Computed values

TiFeRhAl (space group F-43m), Al vacancy, in the growth that favours it most by r2SCAN with HSE06 band edges (remark: further charges may be stable) → formation energy with Fermi level in mid gap 3.24 eV